α-cristobalite SiO<sub>2</sub>(101) surface with 4.9 single silanol groups/nm², reaction O-H* + SiH3(NEt2) → O-SiH3* + HNEt2 (first ligand exchange), computational cell spanning 1.63 nm^2 by r2SCAN+rVV10 => pre-reaction HOMO level of the slab relative to E<sub>vac</sub> -8.31 eV, E<sub>LUMO</sub> of the slab vs. vacuum (before the step) -1.59 eV, change in the slab's outward dipole per supercell on going from the initial surface to the saddle point 0.77 e Å